First-principles data

r²SCAN predicts that OsAg₆F₁₂ [R3̄] has an electron DOS mass mde of 13 m_0, a Nc at 300 K of 1.2e+21 cm^-3, an energy difference from the first conduction band to the next with the same spin of 0.53 eV, a hole mass of 27 m_0, a hole DOS effective mass of 20 m_0 and an effective density of states for holes at T = 300 K of 2.3e+21 cm^-3.